Calculated properties

When the (010) surface of MgCd2Zn2S5 (Cm) (7.9 Å film) is calculated with PBEsol, the EA is 3.9 eV. When the neutral point defect Nb_Pd (site 1 of 5) in NbPd14Al (P4/mmm, tetragonal) (supercell size: 32 atoms, reference: pure elements) is calculated with r²SCAN+SOC (remark: doubtful: it includes the strain energy of another functional's geometry), the formation energy is -2.2 eV. When a nanosheet of MoReSe4 (Cm, monoclinic) (layer number N = 1) is calculated with rev-vdW-DF2, the ΔEf is -0.3 eV atom⁻¹. We ran PET-OMat-S (machine-learned potential) on the point defect K_Cs in CsRbAs3 (Fmmm, orthorhombic) (1 in every 6 substituted) and found that its energy of substitution is 0.2 eV. When the point defect Y_Sn in NiAs-type AuSn (25% Y doping) is calculated with PBEsol, the DOS within ~0.4 eV of EF is 0.431 states/eV per atom. When Mg4IrPtIn2 (P-6m2, hexagonal) is calculated with r²SCAN+SOC (remark: doubtful: it includes the strain energy of another functional's geometry), the ΔEf is -0.5 eV atom⁻¹. When a (10-10)-oriented surface of RhAl6Ge2 (P-62m, hexagonal) (slab thickness = 5.8 Å) is calculated with r2SCAN, the specific surface energy is 0.8 J/m2. We ran MACE-MPA-0 (machine-learned potential) on TiAlBr6 (R-3, rhombohedral) and found that its average volume per atom is 27 A^3/atom. We ran r2SCAN on S substituting for Cl in Cs2NaFeCl6 (I4/mmm) (1 in 18) and found that its net spin magnetic moment per cell is 14 μB and its maximum atom-resolved spin moment is 4.068 μB. When Ag2ZnGeTe4 (I-4, tetragonal) is calculated with HSE06, the calculated HOMO-LUMO gap is 0.868 eV. When the point defect Sn_In (site 1 of 4) in In2SeS (P63mc, hexagonal) (1 in every 24 substituted) is calculated with BEEF-vdW (remark: doubtful: the moment doesn't fit the electron count, so bands are partly filled on this k-mesh), the net spin magnetic moment per cell is 0.871 μB and the maximum atom-resolved spin moment is 0.143 μB. We ran r2SCAN on Cu2I4BrCl (Pm, monoclinic) and found that its average distance from Br to its 2 nearest neighbors is 2.471 Å and its average distance from Cl to its 2 nearest neighbors is 2.372 Å. We ran r²SCAN+D4 on the (110) surface of Ga7Al3 (C2/m) (11.5 Å film) and found that its work function Φ is 4.3 eV. We ran AM05 on Mg2La3Pt2AuIn (Amm2) and found that its DOS within ~0.2 eV of EF is 0.695 states/eV per atom. When a (0001)-oriented surface of rhombohedral samarium oxyfluoride (slab thickness = 12.8 Å) is calculated with r2SCAN, the magnetic moment per atom is 1.7 μB/atom. We ran r2SCAN on the neutral point defect v_B in TaMnB4 (P6/mmm, hexagonal) (supercell of 48 atoms) and found that its average outward breathing displacement of the defect's nearest neighbours is -0.011 Å and its max. displacement of host atoms is 0.084 Å. We ran HSE12 on a (10-10)-oriented surface of CsKNa2Te2 (P-3m1, trigonal) (slab thickness = 13.9 Å) and found that its E_vac − E_VBM is 4.6 eV. We ran HSE06 on a (11-20)-oriented surface of CaPtAs (P-6m2, hexagonal) (slab thickness = 10.5 Å) (remark: doubtful: it includes the strain energy of another functional's geometry) and found that its specific surface energy is 1.0 J/m2. We ran r2SCAN on a (110)-oriented surface of InAlAsSb (Pmn21, orthorhombic) (slab thickness = 3.7 Å) and found that its E_vac − E_VBM is 5.4 eV. We ran HSE06 on a (010)-oriented surface of Ca2PtAu (P21/m, monoclinic) (slab thickness = 4.4 Å) and found that its work function Φ is 3.1 eV. When a (110)-oriented surface of Au5AgZn4 (P4/mmm, tetragonal) (slab thickness = 8.6 Å) is calculated with LDA (remark: doubtful: it includes the strain energy of another functional's geometry), the specific surface energy is 1.6 J/m2. When the (11-20) surface of Fe2CoNi (R3m) (7.4 Å film) is calculated with HSE06, the maximum atom-resolved spin moment is 3.320 μB. When the neutral point defect v_As (site 2 of 2) in Al4NAs3 (C2, monoclinic) (supercell size: 48 atoms, reference: pure elements) is calculated with optB86b-vdW (remark: doubtful: it includes the strain energy of another functional's geometry), the formation energy is 1.0 eV. We ran LDA on the point defect Cd_In in UNi4In (F-43m, cubic) (1 in every 4 substituted) (remark: doubtful: it includes the strain energy of another functional's geometry) and found that its energy of substitution is 0.2 eV.